First-principles data

[r2SCAN meta-GGA] Sr2Zn5Sn3 (P4mm): electronic DOS in a window of about ±0.4 eV centered on the Fermi energy = 0.256 states/eV per atom